HSE06 on r²SCAN geometries run on underdense amorphous InGaZnO4 of density 5.53 g/cm³, Ga atom (bonded to 4 O; 3.47 Å from the defect) at interstitial H (charge -1; as H on metal; nearest metals Ga at 1.7 Å, Ga at 2.0 Å, Zn at 2.9 Å, Ga at 2.9 Å and Ga at 3.4 Å) (remark: such values missed their lab check; a learned potential made the glass; usually not the lowest form at this charge; includes a lasting rearrangement of the glass) finished: ⁷¹Ga quadrupole coupling constant (C_Q) = 8.8 MHz
HSE06 ΔSCF on r²SCAN+rVV10 geometries run on silanol-terminated SiO2 (α-cristobalite, (101) face) with 4.9 single ≡Si–OH sites per nm², C atom (in C4H11O2Si; bonded to 2 H, C and Si) of the adsorbed product of the step O-Si(nPr)(OMe)2* + H2O → O-Si(nPr)(OH)(OMe)* + MeOH (earlier: Si(nPr)(OMe)3 binds at O-H and loses OMe as MeOH), adsorption density 0.61 nm⁻² (remark: not checked against measurements; the product may have lower forms) finished: core-level C 1s binding-energy shift (relative to C bonded to 2 H, C and Si in gaseous Si(nPr)(OMe)3) = 0.23 eV
transition-state theory on rev-vdW-DF2//r²SCAN+rVV10 run on bare Ru(0001), reaction MoCl5 → MoCl4* + Cl* at a full inhibitor layer of bis(dimethylamino)dimethylsilane (bound by SiMe2(NMe2)2 → SiC6H17N2* + ½ H2; 1.9 per nm²), 1.57 nm² cell, gas at 10 Pa (remark: not checked against measurements; an unconfirmed saddle; the adsorbed precursor is ionized, so this holds only at about one per cell; the inhibitors move aside, over an unknown barrier; with estimated vibrations) finished: log10(r_net / s⁻¹) per site at 250 °C, competing reactions neglected = 4.1, log10(r_net / s⁻¹) per site at 400 °C, competing reactions neglected = 4.1, log10(r_net / s⁻¹) per site at 550 °C, competing reactions neglected = 4.0